formula  symmetry  system  functional  remark  substitution energy [eV]
In5SnSb3Te  P1  Ge substituting for In (site 5 of 5), 1 in 15  vdW-DF-C09  doubtful: it includes the strain energy of another functional's geometry  0.98